First-principles data

| formula | space group | system | measured | theory | result |
|---|---|---|---|---|---|
| Pt7Cu | Fm-3m | +2% [111] uniaxial strain, lateral dimensions fixed | - | PET-OMAD-S (machine-learned potential) | total energy per atom referenced to zero strain 6.420 meV per atom; uniaxial stress (tension positive) 6.745 GPa |
| VS | P63mc | - | - | GGA-PBEsol | total magnetic moment per atom 1.17 μ_B/atom |
| La2Au6Si | P-3m1 | - | - | GGA-PBEsol | frequency of the lowest Γ-point optical mode (negative values denote imaginary frequencies) 47.46 cm⁻¹ |
| zinc-blende GaN | F-43m | -1.6% uniaxial strain along [110] | unstrained GaN (zincblende, F-43m): band gap = 3.23 eV (direct, modulated photoreflectance) | mTASK | theoretical Eg 2.60 eV |
| WMo2TiSe8 | P3m1 | ε_[11-20] = +3.6%, uniaxial | - | r2SCAN+D3(BJ) | volume 21.2 Å³ per atom |
| Ti2Pt2InSb | I-42d | (001) biaxial strain, ε = -1.2% | - | HSE06 hybrid DFT | theoretical Eg 1.29 eV |
| Heusler TiFe2Si | - | - | - | PET-OMat-S (machine-learned potential) | bulk modulus B0 230 GPa |
| S8O | Pca21 | at 8 GPa | - | HSE06+D3(BJ) | theoretical lowest direct bandgap 2.810 eV |
| CaLaMn4As4 | P4/mmm | - | - | HSE06 hybrid DFT | frequency of the lowest Γ-point optical mode (negative values denote imaginary frequencies) 27.47 cm⁻¹ |
| Ru7Rh2Ni | P3m1 | - | - | r2SCAN meta-GGA | density of states within about 0.2 eV of the Fermi energy 0.946 states/eV per atom |
| CoCrF6 | R-3 | - | - | SCAN | theoretical Eg 0.00 eV |
| HgCdSSe | P3m1 | - | - | Stillinger-Weber (force field) | Voigt–Reuss–Hill shear modulus 27.75 GPa; E_VRH 72.10 GPa; elastic constant C11 99.89 GPa; elastic constant C12 42.83 GPa; elastic constant C13 37.82 GPa; elastic constant C33 102.1 GPa |